First-principles data

bare W(110), bis(ethylbenzene)molybdenum adsorbed on a full inhibitor layer of butanethiol (bound by BuSH → C4H9S* + ½ H2; 6.1 per nm²), less one molecule per cell,, 1.48 nm² cell by transition-state theory on r2SCAN+rVV10 (remark: not checked against measurements; a structure isn't fully relaxed; the reference layer relaxed to a lower form; with estimated vibrations) => log10 k_des (k_des in s⁻¹) for desorption of the intact molecule at 150 °C 12.4
clean ruthenium (0001) surface, bis(ethylcyclopentadienyl)ruthenium adsorbed on a full inhibitor layer of butylsilane (bound by SiH3(nBu) → SiC4H10* + H2; 6.3 per nm²), less one molecule per cell,, 1.57 nm² cell by transition-state theory on rev-vdW-DF2//r2SCAN+rVV10 (remark: not checked against measurements; the reference layer relaxed to a lower form; with estimated vibrations) => log10 k_des (k_des in s⁻¹) for desorption of the intact molecule at 150 °C 12.5
clean TiN(100) surface, (cyclopentadienyl)tris(dimethylamido)zirconium adsorbed on a full inhibitor layer of aniline (bound by aniline → C6H6N* + ½ H2; 4.5 per nm²), less one molecule per cell,, 1.78 nm² cell by transition-state theory on rev-vdW-DF2//r2SCAN+rVV10 (remark: not checked against measurements; with estimated vibrations) => log10 k_des (k_des in s⁻¹) for desorption of the intact molecule at 150 °C 11.9
clean copper (110) surface, HfCl4 adsorbed on a full inhibitor layer of butanethiol (bound by BuSH → C4H9S* + ½ H2; 5.6 per nm²), 1.08 nm² cell by transition-state theory on optB88-vdW//r2SCAN+rVV10 (remark: not checked against measurements; with estimated vibrations) => log10 k_des (k_des in s⁻¹) for desorption of the intact molecule at 150 °C 12.4
model SiOCH: methylated a-SiO₂, 2.8 Si-CH₃ nm⁻², 1.4 OH nm⁻², tricarbonyl(trimethylenemethane)ruthenium adsorbed on a full inhibitor layer of 1,3-diisopropylimidazol-2-ylidene (bound by IiPr + H* → C9H17N2*; 0.7 per nm²), 1.45 nm² cell by transition-state theory on r2SCAN+rVV10 (remark: not checked against measurements; one patch of a glass that a learned potential made; the slab may have a lower form; with estimated vibrations) => log10 k_des (k_des in s⁻¹) for desorption of the intact molecule at 150 °C 12.3
amorphous HfO₂ with 6.7 OH nm⁻² after the reaction O-H* + MoOF₄ → O-MoOF₃* + HF, H2 adsorbed, 1.19 nm² cell by transition-state theory on r2SCAN+rVV10 (remark: not checked against measurements; one patch of a glass that a learned potential made; the precursor's own reaction is doubtful) => log10 k_des (k_des in s⁻¹) for desorption of the intact molecule at 350 °C 13.1, log10 k_des (k_des in s⁻¹) for desorption of the intact molecule at 450 °C 13.0